{"formula": "In9Ni4Sm11", "sg": "Cmmm", "xc": "r2SCAN meta-GGA", "Vzz(Ni) [×10²¹ V/m²]": 6.69, "(Vxx − Vyy)/Vzz at the Ni site": 0.59, "magnitude of CQ(Ni) [MHz]": 26.2, "highest zero-field quadrupole resonance frequency of the Ni nuclei [MHz]": 13.8}
{"formula": "CuGaMnS4", "sg": "P4_122", "xc": "r2SCAN meta-GGA", "Vzz(Cu) [×10²¹ V/m²]": 1.32, "(Vxx − Vyy)/Vzz at the Cu site": 0.77, "magnitude of CQ(Cu) [MHz]": 7.00, "highest zero-field quadrupole resonance frequency of the Cu nuclei [MHz]": 3.83, "Vzz(Mn) [×10²¹ V/m²]": -0.47, "(Vxx − Vyy)/Vzz at the Mn site": 0.56}
{"formula": "C16H13BrN2O4S", "sg": "P-1", "xc": "r²SCAN+rVV10", "Vzz(S) [×10²¹ V/m²]": 16.4, "(Vxx − Vyy)/Vzz at the S site": 0.56, "magnitude of CQ(S) [MHz]": 27.5, "highest zero-field quadrupole resonance frequency of the S nuclei [MHz]": 14.5, "Vzz(Br) [×10²¹ V/m²]": 74.0, "(Vxx − Vyy)/Vzz at the Br site": 0.12}
{"formula": "As2Cu2GeSiZr2", "sg": "P-4m2", "xc": "r2SCAN meta-GGA", "Vzz(Zr) [×10²¹ V/m²]": 1.48, "(Vxx − Vyy)/Vzz at the Zr site": 0.48, "magnitude of CQ(Zr) [MHz]": 6.29, "highest zero-field quadrupole resonance frequency of the Zr nuclei [MHz]": 1.81, "Vzz(Ge) [×10²¹ V/m²]": -13.6, "(Vxx − Vyy)/Vzz at the Ge site": 0.00}